Calculated properties

| compound | symmetry | case | theory | remark | result |
|---|---|---|---|---|---|
| CaGe4O9 | #5 | (20-1)-oriented surface, outermost layer O, subsurface Ge, from the bulk band edges | DFT-HSE06 | - | ionization energy 9.1 eV |
| CuMg2InS4 | #121 | missing In atom | r²SCAN with HSE06 band edges | further charges may be stable | unpaired electrons (charge +2) 1; unpaired electrons (charge +1) 0.00; unpaired electrons (charge -1) 2; unpaired electrons (charge -2) 1; unpaired electrons (charge -3) 0.00 |
| calcite CaCO3 | - | (0001)-oriented surface, outermost layer a half-occupied layer of Ca, subsurface CO3, from the bulk band edges | DFT-HSE06 | - | electron affinity -0.4 eV |
| TixHf1−xB2 (x = 0.5) | #191 | random solid solution | DFT-r2SCAN | - | mixing energy 25.3 meV/atom; interaction parameter 0.304 eV per shared site; density 8.07 g/cm³; volume above Vegard's law 0.7 % |